Computed values

## orthorhombic La3AgN in #62
r2SCAN+rVV10 results
shortest La–N bond length: 2.56 angstrom
shortest La–Ag bond length: 3.06 angstrom

## PbSnGeCl6 in P42nm
r2SCAN+rVV10 results
shortest Ge–Cl bond length: 2.65 angstrom
shortest Sn–Cl bond length: 2.81 angstrom
shortest Pb–Cl bond length: 2.86 angstrom

## rhombohedral LaPt5Sb in #148
DFT-r2SCAN results
shortest Pt–Sb bond length: 2.54 angstrom
Pt–Pt nearest-neighbor distance: 2.73 angstrom
shortest La–Pt bond length: 3.12 angstrom

## rhombohedral Li2ZnCoF6 in #146
r2SCAN+U results
shortest Li–F bond length: 1.92 angstrom
shortest Zn–F bond length: 1.99 angstrom
shortest Co–F bond length: 2.01 angstrom

## rhombohedral Sc3Cu2Zn7 in #166
DFT-r2SCAN results
shortest Cu–Zn bond length: 2.49 angstrom
Zn–Zn nearest-neighbor distance: 2.53 angstrom
shortest Sc–Cu bond length: 2.96 angstrom
shortest Sc–Zn bond length: 2.97 angstrom

## rhombohedral MnHf(SO4)3 in #161
r2SCAN+U results
shortest S–O bond length: 1.44 angstrom
shortest Hf–O bond length: 2.05 angstrom
shortest Mn–O bond length: 2.14 angstrom

## orthorhombic CaIrAl4 in #51
DFT-r2SCAN results
shortest Ir–Al bond length: 2.38 angstrom
shortest Ca–Ir bond length: 2.96 angstrom

## orthorhombic Ba2PtAg in #38
DFT-r2SCAN results
shortest Pt–Ag bond length: 2.92 angstrom
shortest Ba–Ag bond length: 3.33 angstrom

## trigonal NaLi2YBi2 in #164
DFT-r2SCAN results
shortest Li–Bi bond length: 2.82 angstrom
shortest Na–Li bond length: 3.00 angstrom
shortest Y–Bi bond length: 3.26 angstrom

## LaIBrF in R3m
r2SCAN+rVV10 results
shortest La–F bond length: 2.45 angstrom
shortest Br–F bond length: 3.12 angstrom
shortest La–I bond length: 3.33 angstrom

## monoclinic Li5GaGe2O8 in #4
DFT-r2SCAN results
shortest Ge–O bond length: 1.72 angstrom
shortest Ga–O bond length: 1.85 angstrom
shortest Li–O bond length: 1.87 angstrom

## monoclinic Li2MnNpS4 in #10
DFT-r2SCAN results
shortest Mn–S bond length: 2.61 angstrom
shortest Li–S bond length: 2.63 angstrom
shortest Np–S bond length: 2.64 angstrom

## orthorhombic Y6ZnGa2 in #71
DFT-r2SCAN results
Ga–Ga nearest-neighbor distance: 2.51 angstrom
shortest Y–Ga bond length: 2.88 angstrom
shortest Y–Zn bond length: 3.13 angstrom

## tetragonal Zr12RhIn3 in #123
DFT-r2SCAN results
shortest Zr–Rh bond length: 2.96 angstrom
Zr–Zr nearest-neighbor distance: 2.96 angstrom
shortest Zr–In bond length: 3.15 angstrom

## orthorhombic NbClF8 in #54
r2SCAN+rVV10 results
shortest Cl–F bond length: 1.60 angstrom
shortest Nb–F bond length: 1.86 angstrom

## Fr2VSe3 in Cmcm
r2SCAN+rVV10 results
shortest V–Se bond length: 2.30 angstrom
shortest Fr–Se bond length: 3.64 angstrom

## orthorhombic Mg2AgZn3 in #69
DFT-r2SCAN results
Zn–Zn nearest-neighbor distance: 2.51 angstrom
shortest Ag–Zn bond length: 2.61 angstrom
shortest Mg–Zn bond length: 2.92 angstrom
shortest Mg–Ag bond length: 2.96 angstrom

## tetragonal Pd5AuIn4 in #123
DFT-r2SCAN results
shortest Pd–In bond length: 2.75 angstrom
shortest Pd–Au bond length: 2.82 angstrom

## rhombohedral Cs2LiAu3F12 in #148
DFT-r2SCAN results
shortest Au–F bond length: 1.93 angstrom
shortest Li–F bond length: 2.06 angstrom
shortest Cs–F bond length: 2.98 angstrom

## triclinic C7H10FO7PS in #2
r2SCAN+rVV10 results
shortest H–O bond length: 0.99 angstrom
shortest C–H bond length: 1.08 angstrom
shortest C–F bond length: 1.34 angstrom
C–C nearest-neighbor distance: 1.38 angstrom
shortest O–S bond length: 1.46 angstrom
shortest P–O bond length: 1.50 angstrom

## cubic K3MnO4 in #198
r2SCAN+U results
shortest Mn–O bond length: 1.67 angstrom
shortest K–O bond length: 2.59 angstrom

## monoclinic KBeAmF6 in #11
DFT-r2SCAN results
shortest Be–F bond length: 1.54 angstrom
shortest Am–F bond length: 2.35 angstrom
shortest K–F bond length: 2.75 angstrom

## tetragonal CaLa2AlN in #123
r2SCAN+rVV10 results
shortest Ca–N bond length: 2.44 angstrom
shortest La–N bond length: 2.54 angstrom
shortest La–Al bond length: 3.53 angstrom

## Na2NpPuN4 in P2/m
DFT-r2SCAN results
shortest Np–N bond length: 2.13 angstrom
shortest Pu–N bond length: 2.32 angstrom
shortest Na–N bond length: 2.60 angstrom